{"compound": "hexagonal Re2TcB4C", "space_group": "P-6m2, No. 187", "method": "DFT-r2SCAN", "density [g/cm³]": 11.80, "energy above competing phases [meV/atom]": 35, "cohesive energy [eV/atom]": 7.05, "states at Fermi level [per eV per atom]": 0.23}
{"compound": "trigonal Rb2ThCl6", "space_group": "P-3m1, No. 164", "method": "r²SCAN+rVV10", "density [g/cm³]": 3.70, "energy above competing phases [meV/atom]": 40, "cohesive energy [eV/atom]": 4.26}
{"compound": "orthorhombic NaAuSe", "space_group": "Pnma, No. 62", "method": "r²SCAN+rVV10", "density [g/cm³]": 6.93, "energy above competing phases [meV/atom]": 27, "cohesive energy [eV/atom]": 3.22}
{"compound": "Mg2NiGeO5", "space_group": "Cm", "method": "DFT-r2SCAN", "density [g/cm³]": 4.86, "energy above competing phases [meV/atom]": 151, "cohesive energy [eV/atom]": 5.01}
{"compound": "monoclinic SnSe", "space_group": "C2/m, No. 12", "method": "DFT-r2SCAN", "density [g/cm³]": 5.74, "energy above competing phases [meV/atom]": 12, "cohesive energy [eV/atom]": 3.34, "expt.": "SnSe (Pnma): cohesive energy 619 kJ/mol, or 3.21 eV per atom (heats of formation); SnSe (orthorhombic distorted rock salt, Pnma): density 6.18 g/cm³ (300 K)"}
{"compound": "YBiTe", "space_group": "P4/nmm", "method": "r²SCAN+rVV10", "density [g/cm³]": 7.97, "energy above competing phases [meV/atom]": -13, "cohesive energy [eV/atom]": 4.33, "states at Fermi level [per eV per atom]": 0.12}
{"compound": "rhombohedral KBiTeS", "space_group": "R3m, No. 160", "method": "vdW-DF3-opt2", "density [g/cm³]": 5.42, "energy above competing phases [meV/atom]": 14}
{"compound": "PdS", "space_group": "P42/mmc", "method": "r²SCAN+rVV10", "density [g/cm³]": 6.18, "energy above competing phases [meV/atom]": 25, "cohesive energy [eV/atom]": 4.21, "expt.": "PdS (P42/m): cohesive energy 724 kJ/mol (heats of formation); PdS (tetragonal, P42/m): density 6.7 g/cm³ (298 K)"}
{"compound": "tetragonal CaNi2As2", "space_group": "I4/mmm, No. 139", "method": "DFT-r2SCAN", "density [g/cm³]": 6.25, "energy above competing phases [meV/atom]": -20, "cohesive energy [eV/atom]": 4.15, "states at Fermi level [per eV per atom]": 0.46}
{"compound": "hexagonal YAuSn", "space_group": "P63mc, No. 186", "method": "DFT-r2SCAN", "density [g/cm³]": 9.51, "energy above competing phases [meV/atom]": 51, "cohesive energy [eV/atom]": 4.51, "states at Fermi level [per eV per atom]": 0.12}
{"compound": "hieratite (K2SiF6)", "method": "DFT-r2SCAN", "density [g/cm³]": 2.82, "energy above competing phases [meV/atom]": -73, "cohesive energy [eV/atom]": 4.71, "expt.": "density 2.666 g/cm³ (cubic, 290 K)"}
{"compound": "rhombohedral Cs3AuO", "space_group": "R-3, No. 148", "method": "r²SCAN+rVV10", "density [g/cm³]": 5.51, "cohesive energy [eV/atom]": 2.62}